Calculated properties

[G0W0@r2SCAN (with r2SCAN's spin-orbit coupling added)] Y₂(CO₃)₂(SO₄) [No. 18]: theoretical least direct gap by G0W0 with spin-orbit coupling = 8.93 eV, theoretical excess of the least direct gap over the band gap by G0W0 with spin-orbit coupling = 0.00 eV